First-principles data

[r²SCAN ΔSCF on r²SCAN+rVV10 geometries] hydroxyl-terminated wurtzite ZnO(0001) with bridging OH at a surface density of 5.6 nm⁻², surface Zn atom (bonded to 3 O, and to Zn of the adsorbate; 1.4 Å below the adsorbate-free surface's top heavy atom) beside intact adsorbed ZnEt2, areal coverage of 0.92 per square nanometer (remark: its lab check passed, but had no case like this; the slab has an unscreened polarization field; the slab's own field lowers the top's lines by roughly 0.2 eV against the substrate's; at best metastable, as a reacted form is lower; a bond of the surface opens): Zn 2p3/2 core-level shift with respect to the substrate line = 0.56 eV, initial-state part of BE(Zn 2p3/2) − BE(substrate Zn 2p3/2) = 0.68 eV